Calculated properties

Compound  Symmetry  Case  Functional  Result
Zn4CsP3  P4/mmm  germanium substituting for phosphorus (8-fold site), 1 of 12 replaced  r²SCAN+SOC  substitution energy 1.16 eV
Pt2YSi(100) surface  Pnma  10.9 Å thick  v2-sregTM  density of states within about 0.2 eV of the Fermi level 0.593 states/eV per atom